When Cs2FeCr(CN)6 in Fm-3m is calculated with DFT (r2SCAN), the N_v at 300 K is 1.7e+20 per cm³, the separation of the two highest valence bands in the VBM spin channel is 2.63 eV and the absolute energy difference between the majority- and minority-spin VBMs is 1.22 eV.
When Ni3P in P42/n is calculated with DFT (r2SCAN), the Ni 3d orbital occupancy per atom is 8.9, the normalized first moment of the occupied Ni 3d projected density of states about E_F is -2.17 eV, the P 3p orbital occupancy per atom is 3.8 and the normalized first moment of the occupied P 3p projected density of states about E_F is -6.14 eV.
When Ti2RhGa3 in P63/mmc is calculated with DFT (r2SCAN), the slope of ln(magnetic moment) vs. ln(volume) is 2.86 and the bulk modulus B is 132 GPa.
When YCBr in C2/m is calculated with r2SCAN+rVV10, the mean atoms-in-molecules (AIM) basin volume for Y is 14.4 Å3, the mean atoms-in-molecules (AIM) basin volume for C is 14.5 Å3 and the mean atoms-in-molecules (AIM) basin volume for Br is 35.5 Å3.